crystal; system; method; remark; energy (enthalpy) relative to AcBbA BcCaB stacking [meV per unit cell]; interlayer spacing between the facing atomic planes [Å]
bilayer of α-In2Se3-type In2S3 (fourfold side down) on α-In2Se3-type In2S3 (fourfold side up) midway between AcBbA BcCaB and AcBbA CaAbC stacking; at 2 GPa vertical pressure, sites listed from the bottom up, capitals for anions; LDA; "not checked against measurements; a layer's own planes slip at some shifts, so it may keep its form only by symmetry"; 43.64; 2.716